Task: estimate the MACE-MPA-0 (machine-learned potential) result for trigonal SnSi3 (space group P3m1, no. 156).
Answer: stiffness matrix element C44 28.42 GPa

Q: What does PBEsol give for LuYO3 (space group P3m1)?
A: The stiffness matrix element C44 is 91.64 GPa, the Poisson's ratio (Hill) is 0.358, the vL (polycrystal) is 5.271 km/s, the transverse elastic wave velocity in the polycrystal is 2.482 km/s and the Debye temperature from elastic constants is 356.3 K.